Crystal	Symmetry	Method	Volume per atom [Å3/atom]
BaGeAs2O8	C2/m, no. 12	DFT-PBEsol	14.1